Simulation summary

At the r2SCAN level, Al3 Pd1 Sr1 (I4mm, tetragonal) shows an interband ε2 (3 eV) of 9.5 and an interband ε2 (5 eV) of 4.6.
According to r2SCAN shifted to the HSE06 gap, Hf2ON2 (P1) has an onset of direct absorption at 1 per μm of 3.68 eV, a calculated onset above band gap of 0.52 eV, an onset of direct absorption at 10 per μm of 4.31 eV, a direct absorption at 589 nm of 0.00 per μm and an efficiency of an ideal solar cell 0.5 μm thick by direct absorption of 0.9 %.
At the r2SCAN+rVV10 level, As1 Br2 Ce2 (P-3m1, trigonal) shows a formation energy of -1.94 eV per atom.
According to r2SCAN, VRh2Al3 (P4/mmm) has a bulk modulus of 171 GPa.
At the r2SCAN level, the 119Sn Mössbauer spectrum of SrIrPdGaSn (P4/nmm) shows an isomer shift against CaSnO3 or SnO2 (Sn) of 1.75 mm/s, a quadrupole splitting (Sn) of 0.40 mm/s, a field gradient Vzz (Sn) of -4.78 ×10²¹ V/m² and a field gradient's asymmetry (Sn) of 0.00.
According to r2SCAN, Sn2 Y3 Zn1 (Pnma, orthorhombic) has a field gradient Vzz (Zn) of -1.70 ×10²¹ V/m², a field gradient's asymmetry (Zn) of 0.86, a quadrupole coupling size (Zn) of 5.01 MHz and a highest NQR line (Zn) of 1.36 MHz.
At the r2SCAN level, SrAg2GaF8 (P2/m) shows a bulk over shear modulus of 3.73, a longitudinal sound speed of 3.41 km/s, a transverse sound speed of 1.52 km/s, a mean sound speed of 1.71 km/s, a Debye temperature of 211 K and a minimum lattice thermal conductivity of 0.61 W/(m K).
At the r2SCAN+rVV10 level, Ba8NiCu2 (C2/m) shows a volume of 48.0 Å³ per atom.
According to r2SCAN, La2CoGa4Sn2 (I4/mmm) has a nearest neighbours (Co–Ga) of 2.50 Å, a nearest neighbours (Co–Sn) of 2.59 Å and a nearest neighbours (La–Ga) of 3.25 Å.
According to r2SCAN+rVV10, Cl6 Fr2 Po1 (Fm-3m, cubic) has a volume of 32.9 Å³ per atom.
At the r2SCAN level, F6 Pd1 Sb1 (Fm-3m, cubic) shows a plasma frequency of 1.18 eV, a rms Fermi velocity of 3.05 ×10⁵ m/s, a resistivity times mean free path of 127 ×10⁻¹⁶ Ω m² and a spin polarisation of current of -49 %.
At the r2SCAN level, Cu2CdSiS4 (Pmn21) shows a bulk over shear modulus of 2.62, a longitudinal sound speed of 5.31 km/s, a transverse sound speed of 2.67 km/s, a mean sound speed of 3.00 km/s, a Debye temperature of 334 K and a minimum lattice thermal conductivity of 0.83 W/(m K).
At the r2SCAN level, Ca2CuZn4Si3 (P-4m2) (remark: metallic, and in good metals electrons carry most of the heat) shows a bulk over shear modulus of 2.03, a longitudinal sound speed of 5.32 km/s, a transverse sound speed of 2.90 km/s, a mean sound speed of 3.24 km/s, a Debye temperature of 372 K and a minimum lattice thermal conductivity of 0.92 W/(m K).
At the r2SCAN level, L21 Co2VAl shows an absorption of a small sphere in water (400 to 700 nm) of 6.1 μm²/μm³ and an absorption of a small sphere in water (700 to 1350 nm) of 2.3 μm²/μm³.
At the r2SCAN level, Fe1 Y5 (C2/m, monoclinic) shows a shear modulus of 26.9 GPa, a Young's modulus of 66.8 GPa, a Poisson ratio of 0.24, a density of 4.72 g/cm³, a hydrostatic bulk modulus of 43.1 GPa and a universal anisotropy index of 0.29.
At the r2SCAN level, Sc2HfZrP4 (P2/m) shows a field gradient Vzz (Hf) of -2.58 ×10²¹ V/m², a field gradient's asymmetry (Hf) of 0.17, a quadrupole coupling size (Hf) of 210 MHz, a highest NQR line (Hf) of 44.9 MHz, a field gradient Vzz (Zr) of -1.06 ×10²¹ V/m² and a field gradient's asymmetry (Zr) of 0.19.
According to r2SCAN shifted to the HSE06 gap, Cu1 K1 Na1 P1 (P21/m, monoclinic) has a refractive index at long wavelengths of 2.56, an electronic permittivity of 6.54, a refractive index at 589 nm of 3.42, a birefringence at long wavelengths of 0.626, a birefringence at 589 nm of 2.102 and an onset of direct absorption at 1 per μm of 1.98 eV.
According to r2SCAN, La3 Pd1 (Cmcm, orthorhombic) has a formation energy of -0.42 eV per atom.
According to r2SCAN, B1 Co1 V1 (Cmcm, orthorhombic) has a states at the Fermi level per eV per atom of its element (V 3d) of 0.96, a states at the Fermi level per eV per atom of its element (Co 3d) of 0.78 and a states at the Fermi level per eV per atom of its element (B 2p) of 0.063.
At the HSE06 level, Ba4 I2 Po1 Se1 (P2/m, monoclinic) shows a calculated band gap with spin-orbit coupling of 0.00 eV.
According to r2SCAN+rVV10, Na3Ca2USe6 (C2/m) has a mean Bader charge (Na) of 0.86 e, a mean Bader charge (Ca) of 1.49 e, a mean Bader charge (U) of 2.04 e and a mean Bader charge (Se) of -1.26 e.
At the r2SCAN+rVV10 level, Bi2 In1 S6 Tl3 (C2/m, monoclinic) shows a mean Bader basin volume (Tl) of 29.2 Å³, a mean Bader basin volume (Bi) of 22.0 Å³, a mean Bader basin volume (In) of 15.5 Å³ and a mean Bader basin volume (S) of 27.1 Å³.
According to r2SCAN+rVV10, Ag1 Ba1 Sc1 Se3 (Pnma, orthorhombic) has an energy above hull of 0.0 meV/atom, a cohesive energy of 4.65 eV/atom and a density of 5.74 g/cm³.
According to r2SCAN shifted to the HSE06 gap, RbPuNbO6 (C2) has a refractive index at 589 nm (at 17° from c) of 1.75, a refractive index at 589 nm (along b) of 1.91 and a refractive index at 589 nm (at 21° from a) of 1.98.
At the r2SCAN level, ZrNb3Co8 (P3m1) shows a nearest neighbours (Co–Co) of 2.38 Å, a nearest neighbours (Nb–Co) of 2.73 Å and a nearest neighbours (Zr–Co) of 2.82 Å.
According to r2SCAN+rVV10, lead(II) telluride (PbTe) (Cm, monoclinic) has a distance to the next valence band of 0.20 eV.
According to r2SCAN shifted to the HSE06 gap+SOC, CsAg2BiCl6 (R3) has a refractive index at 589 nm (across c) of 2.06 and a refractive index at 589 nm (along c) of 2.04.
According to r2SCAN, Hg2 In3 Ni1 Y3 (P-62m, hexagonal) has a colour CIELAB (L*) of 74, a colour CIELAB (a*) of 5, a colour CIELAB (b*) of -3 and a colour CIELAB (C*) of 6.
According to HSE06, MnGaCr2Te6 (R3) has a calculated band gap of 0.00 eV.
According to r2SCAN, Ag1 Al2 Au2 (P4/mbm, tetragonal) has a calculated band gap with spin-orbit coupling of 0.00 eV.
At the r2SCAN level, Ag2 Bi2 O6 Pd1 (C2/m, monoclinic) shows a hole mass (at 8° from [101]) of 0.89 m_e, a hole mass (along b) of 5.4 m_e and a hole mass (at 3° from [10−1]) of 5.9 m_e.
According to r2SCAN+rVV10, Br1 Hg3 I1 Te2 (C2/m, monoclinic) has an electron mass (along b) of 0.21 m_e, an electron mass (along a) of 0.58 m_e and an electron mass (along c) of 2.8 m_e.